Q: What does hybrid DFT (HSE06) give for a (311)-oriented surface of cubic SrF2 [Fm-3m, no. 225] (film 13.9 angstroms in thickness) (remark: doubtful: the cell's symmetry or starting geometry may have kept it from a lower structure)?
A: The electron affinity χ is 1.31 eV.

Task: estimate the RPBE result for a sheet of MoSeTe [P-3m1] (4 layers).
Answer: electron affinity χ 4.33 eV

Q: What does DFT (LDA) give for a (10-10)-oriented surface of 2H-SiC (H-terminated 16.1 Å slab)?
A: The electron affinity χ is 2.44 eV.

Task: estimate the DFT (LDA) result for a neutral missing Te atom (VTe) (next to 2 Bi and 1 Sb) in a sheet of BiSbTe3 (periodic cell with 20 atoms) (remark: doubtful).
Answer: electron affinity χ 4.61 eV

Experimentally, CdSe (P63mc) has an electron affinity of 4.95 eV (approximate value).
Q: What does BLYP+D3(BJ) give for a (11-20)-oriented surface of wurtzite CdSe (film 4.3 angstroms in thickness)?
A: The electron affinity χ is 3.57 eV.

Q: What does vdW-DF-cx give for a sheet of Sn2SeS3 [P-3m1] (3 layers)?
A: The electron affinity χ is 5.26 eV.

Q: What does optB88-vdW give for an isolated sheet of BiSbSeTe2 [P2/m, no. 10] (2 monolayers)?
A: The electron affinity χ is 4.69 eV.

Task: estimate the PBE+D3 result for a (10-10)-oriented film of GaN (with a thickness of about 14 Å).
Answer: electron affinity χ 3.85 eV

In the lab, Ga2O3 (C2/m) shows an electron affinity of 4 eV (approximate).
Q: What does DFT-PBEsol give for a (0001)-oriented surface of alpha-Ga2O3 [R-3c, no. 167] (film 11.2 angstroms in thickness)?
A: The electron affinity χ is 4.09 eV.

Task: estimate the WC result for an isolated sheet of Mo3Se2STe3 (remark: doubtful).
Answer: electron affinity χ 3.99 eV

Q: What does AM05 give for a (10-10)-oriented surface of Al6As5P [P31m, no. 157] (film 6.0 angstroms in thickness)?
A: The electron affinity χ is 4.43 eV.

Q: What does HSEsol give for an isolated sheet of MoS2?
A: The electron affinity χ is 4.24 eV.

Q: What does DFT-PBE give for an isolated sheet of WMoTeS3 (remark: doubtful)?
A: The electron affinity χ is 3.57 eV.

Task: estimate the DFT-PBE result for the (11-20) surface of Al4BiAs2Sb [R3m] (8.5 Å film).
Answer: electron affinity χ 4.03 eV

Q: What does DFT-PBE give for a (110)-oriented surface of BC2N [P222_1, no. 17] (film 5.1 angstroms in thickness)?
A: The electron affinity χ is 4.24 eV.

Task: estimate the DFT-PBEsol result for a (11-20)-oriented surface of Ca2NI [R-3m, no. 166] (film 5.6 angstroms in thickness).
Answer: electron affinity χ 2.55 eV